First-principles data

tetragonal MgYScPd₃ in #139
functional: vdW-DF2
heat of formation: -0.9 eV/atom

Ba2LaRuS6 in Fm-3m
functional: PBEsol
remark: not the ground state
heat of formation: -1.3 eV/atom